Simulation summary

We ran binary-encounter-Bethe (BEB) theory on G0W0 levels//ωB97X-D3(BJ) on gaseous TaCl3(OH) (name: trichloro(hydroxo)tantalum) (remark: not checked against measurements) and found that its ionization rate constant K_iz for Maxwellian electrons at T_e = 2 eV is 5.2e-16 m³/s, its ionization rate constant K_iz for Maxwellian electrons at T_e = 3 eV is 3.8e-15 m³/s, its ionization rate constant K_iz for Maxwellian electrons at T_e = 5 eV is 2.4e-14 m³/s and its ionization rate constant K_iz for Maxwellian electrons at T_e = 10 eV is 1.2e-13 m³/s.
When gaseous MnI3 (name: manganese triiodide) is calculated with binary-encounter-Bethe (BEB) theory on G0W0 levels//ωB97X-D3(BJ) (remark: not checked against measurements; spin-contaminated), the ionization rate constant K_iz for Maxwellian electrons at T_e = 2 eV is 1.1e-15 m³/s, the ionization rate constant K_iz for Maxwellian electrons at T_e = 3 eV is 7.5e-15 m³/s, the ionization rate constant K_iz for Maxwellian electrons at T_e = 5 eV is 4.1e-14 m³/s and the ionization rate constant K_iz for Maxwellian electrons at T_e = 10 eV is 1.8e-13 m³/s.